Calculated properties

Q: What does r2SCAN+rVV10 give for a free-standing (110) film of 4 cation layers cut from rutile (P42/mnm) TiO2 (2×1 cell, with 1 H2O taken up on each face per 38 Å² cell) (remark: not checked against measurements; these methods wrongly put other TiO2 phases below rutile)?
A: The E − E(bulk P42/mnm rutile + free H₂O) at 0 K is 122.7 meV per cation.